crystal	system	method	remark	result
initially bare rutile TiO2(110), after replacing 7.8 O per nm² by S	1.15 nm² surface cell	r2SCAN+rVV10	from a provisional projection; sensitive to the slab's thickness	mean ICOHP of the intact Ti–O back bonds before modification, for surface Ti bonded to 2 S of the added atoms -4.01 eV; back-bond strength as mean ICOHP after modification, intact Ti–O bonds of surface Ti bonded to 2 added S -3.98 eV
HF-covered tetragonal SrTiO3(001), TiO2-terminated, at 7.4 HF per nm², starting from the bare surface	1.21 nm² surface cell	r2SCAN+rVV10	a rebuilt layer, which a real surface needn't reach; from a provisional projection	mean ICOHP of the intact Ti–O back bonds before modification, for surface Ti bonded to 2 F of the added atoms -4.86 eV; back-bond strength as mean ICOHP after modification, intact Ti–O bonds of surface Ti bonded to 2 added F -4.78 eV